Simulation summary

Compound, Case, Theory, Remark, Result
amorphous Al2O3 with 7.2 OH per nm², "reaction [C8H17S]* + MoCl5 → Cl* + [C8H17S]MoCl4 at a full inhibitor layer of 1-octanethiol (bound by OctSH + OH* → C8H17S* + H2O; 4.5 per nm²), 1.11 nm² cell", r2SCAN+rVV10, "not checked against measurements; from a constrained structure, not a true saddle; one patch of a glass that a learned potential made; the slab has a lower form; the top may be a constrained point on the way into the layer", ΔE‡ relative to the separated reactants 0.11 eV
organosilicate glass (SiCOH) with CH3/Si = 1/3 (Si30C10O55H30 model), "reaction Si-CH3 + NH3 → Si-NH2 + CH4 of one molecule with one Si-CH3 bond, at one 1.84 Å bond picked for a low transition state, with the attacked Si bonded to 3 O and 1 C, and the leaving C to 3 H and 1 Si at angles of 107°, 113° and 114° to the bond", PBE0-D3(BJ) on r2SCAN+rVV10 geometries, "barely checked against measurements; the glass is a bond-switching model; probably about 0.2 eV too low, to judge by coupled cluster on molecules", transition state energy ETS (referenced to the free gas and pristine glass) 1.89 eV; E_act with respect to the molecule's most favorable state next to the bond 1.88 eV